{"compound": "HBr-modified Si(100) (6.8 HBr nm⁻² added to the bare p(2×2) buckled-dimer surface)", "system": "recoil ejection of SiBr3(SiH) from the surface, surface-normal impulse toward the vacuum on all of SiBr3(SiH), linked to the slab by 2 Si–Si bonds, its Si located 3.10 Å below the uppermost atom, 1.18 nm² cell at 0 K", "method": "r²SCAN", "remark": "Bader's method divides the host's own bonds unreliably", "Bader charge on the kicked Si atom before the kick [e]": 0.55, "mean Bader charge on the bonded Si neighbors before the kick [e]": 0.00}